DFT results

formula, space group, system, experiment, functional, remark, result
Y2Ge, P31m, "Pb incorporated on the Ge sublattice (site 2 of 2), 1-in-9 replacement", -, MACE-MPA-0 (machine-learned potential), -, substitution energy 0.7 eV
TeO3, R-3c, "Ti incorporated on the Te sublattice, 1-in-8 replacement", -, PBEsol, -, substitution energy -2.8 eV
Hf3Pd5, P4/mmm, -, -, PBEsol, -, theoretical band gap 0.0 eV
La2Rh2Ga, Cmce, "(110) surface, d_slab = 5.1 Å", -, HSE06, -, work function 3.1 eV
Ga, Cmcm, "(110) surface, 13.1 Å film", "Ga (A11, Cmce): work function 4.16 eV (photoelectric)", SOGGA, doubtful, work function 4.1 eV
SrRuIrGa2, I-4m2, -, -, PBEsol, -, density of states within about 0.2 eV of the Fermi level 0.644 states/eV per atom
LuOBr, -, sheet, -, r²SCAN, -, electron affinity 3.2 eV
Ba2GeO2Te2, P2_1/m, -, -, HSE03, -, theoretical smallest direct gap 1.339 eV
Ag4Te11SI4, P1, dopants on nearby sites, -, PBEsol, doubtful: it relaxed to a cell whose proportions differ from the given one's by over 8%, interaction energy of the pair (negative for attraction) -0.037 eV
seligmannite CuPbAsS3, -, "Cl incorporated on the S sublattice (site 3 of 4), 1-in-12 replacement", -, LDA, -, theoretical gap between filled and empty levels 0.102 eV
Ga3AlAs3Sb, R3m, -, -, HSE12s, -, theoretical widest gap near the Fermi level 0.758 eV; theoretical gap between filled and empty levels 0.758 eV
ordered CdS0.2Se0.8, I-4m2, "(100) surface, d_slab = 4.3 Å", -, SCAN+rVV10, doubtful: it includes the strain energy of another functional's geometry, surface energy 0.4 J/m²